First-principles data

| Crystal | Symmetry | System | Functional | Calculated band gap [eV] | experimental value |
|---|---|---|---|---|---|
| SbTe3 | R3m | at 8 GPa | PBE+D3 | 0.00 | - |
| MoNb5C3N3 | P3m1, #156 | ε_biax = -0.75% in the (0001) plane | DFT (r2SCAN) | 0.00 | - |
| MgZnO2 | P4/mmm | -2.4% uniaxial strain along [110], other dimensions held | DFT (PBE) | 1.55 | Mg0.5Zn0.5O (alloy): band gap = 4.5 eV (film, metastable solid solution) |
| V2NbN3 (vanadium niobium nitride) | P-6, #174 | ε_biax = +1.5% in the (0001) plane | rSCAN | 0.00 | - |